DFT results

RPBE run on single Pt adatom on Pt(110)-(1×2), with missing rows (remark: the same calculation in r2SCAN+rVV10 missed its lab check on metal adatoms) finished: adsorption energy relative to the free atom (negative = bound) = -4.438 eV
rev-vdW-DF2 run on single Pt_Si defect 4.6 Å beneath the Si-terminated NiSi2(111) surface finished: Δz of Pt from the topmost clean-surface atoms (positive outward) = -4.62 angstrom, deviation of the platinum atom from the regular lattice position = 0.00 angstrom, distance between Pt and the closest Ni atom = 2.53 angstrom, distance between Pt and the closest Si atom = 2.57 angstrom, QTAIM charge of Pt = -0.90 e, max. host atom displacement = 0.26 angstrom